Calculated properties

We ran DFT (PBEsol) on monoclinic ZnGeO3 in C2/c and found that its mean distance from Zn to its 6 nearest neighbours is 2.118 Å.
We ran DFT (PBEsol) on monoclinic SrHfZn3CdSb4 in Pm and found that its mean distance from Zn to its 6 nearest neighbours is 2.866 Å and its mean distance from Cd to its 6 nearest neighbours is 2.923 Å.